Computed values

We ran DFT (LDA) on the (100) surface plane of HgS (#31) (15.3 Å slab) (remark: doubtful: it includes the strain energy of another functional's geometry) and found that its surface energy is 0.11 J/m².